[PBEsol on HSE06 geometries] HfO2/SiO2/Si0.75Ge0.25(001) (channel strained to Si), Si dangling bond (backed by two Ge and one O) with added Cl (charge 0; 0.5 Å into the amorphous SiO2 from the Si0.75Ge0.25/SiO2 interface at the channel's lower face; nearest its centre are Si at 1.0 Å, Cl at 1.0 Å and O at 2.1 Å) in a stack (remark: atoms' shifts narrowly missed their lab check; one small model of the interface; the alloy is an ordered stand-in): defect-induced initial-state Si 2p CLS of a single atom at 1.0 Å from the centre of the defect = 0.67 eV, defect-induced initial-state O 1s CLS of a single atom at 2.1 Å from the centre of the defect = 0.07 eV, defect-induced initial-state Ge 2p CLS of a single atom at 2.9 Å from the centre of the defect = 0.05 eV, defect-induced initial-state Ge 2p CLS of a single atom at 3.0 Å from the centre of the defect = 0.08 eV, defect-induced O 1s core-level binding energy shift (initial-state approximation, single atom at 3.7 Å from the defect centre, lower-valued of 2 groups there) = -0.10 eV, defect-induced chemical shift of the oxygen 1s binding energy (initial state, one atom, higher-valued of 2 environments at 3.7 Å from the defect centre) = -0.02 eV
[PBEsol on HSE06 geometries] SiO2 on polar 4H-SiC surfaces, Si dangling bond (backed by three C) with Sb in place of the Si (charge 0; 0.3 Å into the 4H-SiC from the interface at the Si face (0001) of 4H-SiC; nearest its centre are Sb at 0.0 Å, C at 2.1 Å and C at 2.2 Å) in a stack (remark: atoms' shifts narrowly missed their lab check; one small model of the interface): defect-induced Si 2p core-level binding energy shift (initial-state approximation, mean of 3 atoms at 3.4 Å from the defect centre) = -0.06 eV
[PBEsol on HSE06 geometries] (001)Si/SiO2 structure (model no. 3), Si vacancy with added H (charge -1; 3.0 Å into the Si from the interface; nearest its centre are H at 0.6 Å, Si at 1.7 Å and Si at 2.1 Å) in a stack (remark: atoms' shifts narrowly missed their lab check; one small model of the interface; atoms move off their sites): defect-induced chemical shift of the silicon 2p binding energy (initial state, one atom, higher-valued of 2 environments at 3.9 Å from the defect centre) = -0.08 eV, defect-induced initial-state O 1s CLS of a single atom at 4.1 Å from the centre of the defect = -0.32 eV, defect-induced Si 2p core-level binding energy shift (initial-state approximation, single atom at 4.2 Å from the defect centre, lower-valued of 2 groups there) = -0.36 eV, defect-induced chemical shift of the silicon 2p binding energy (initial state, one atom, higher-valued of 2 environments at 4.2 Å from the defect centre) = -0.30 eV, defect-induced initial-state Si 2p CLS of a single atom at 4.5 Å from the centre of the defect = -0.32 eV
[PBEsol on HSE06 geometries] monoclinic-phase (001) HfO2 on top of a-SiO2, O vacancy (charge 0; 3.4 Å into the amorphous SiO2 from the interface; nearest its centre are Si at 1.3 Å, Si at 1.4 Å and O at 2.5 Å) in a stack (remark: atoms' shifts narrowly missed their lab check; one small model of the interface): defect-induced initial-state Si 2p CLS of a single atom at 3.5 Å from the centre of the defect = 0.04 eV, defect-induced Si 2p core-level binding energy shift (initial-state approximation, mean of 2 atoms at 3.6 Å from the defect centre) = 0.03 eV, defect-induced initial-state Si 2p CLS of a single atom at 3.7 Å from the centre of the defect = -0.01 eV, defect-induced initial-state O 1s CLS of a single atom at 3.8 Å from the centre of the defect = -0.01 eV, defect-induced O 1s core-level binding energy shift (initial-state approximation, mean of 2 atoms at 3.9 Å from the defect centre) = -0.01 eV, defect-induced initial-state Si 2p CLS of a single atom at 4.0 Å from the centre of the defect = 0.09 eV